With rev-vdW-DF2, we obtain for a neutral Te antisite on the Se site (TeSe) (site 3 of 6) in WMo3Se6Te2 [P3m1, no. 156] (periodic cell with 36 atoms) a mean outward shift of the defect site's first shell of neighbours of 0.082 Å and a largest shift of a host atom of 0.089 Å.
With PBE+D3(BJ), we obtain for a two-dimensional crystal of GeS2 [P4_2/nmc, no. 137] (2-layer-thick film) a cleavage energy of 0.3 J/m².